Formula & Case & Functional & Rise of the SiCl (at 121.74 fs) [Å] & Rise of the SiCl (at 161.34 fs) [Å] \\
\hline
Cl-substituted H:Si(100)-(2×1) (5.1 Cl/nm² replacing H, originally one H per dimer atom) & recoil ejection of SiCl from the surface, 9.554 eV of recoil energy imparted along the outward normal to the entire SiCl moiety, attached via 3 Si–Si bonds with its Si lying 1.93 Å beneath the topmost atom, 1.18 nm² simulation cell, 0 K, single run & r²SCAN molecular dynamics & 3.51 & 4.02 \\